Calculated properties

Within PBE0+D3(BJ), Zn₆S₂Se₃Te (space group P3m1) is found to have a computed minimum direct band gap of 2.134 eV.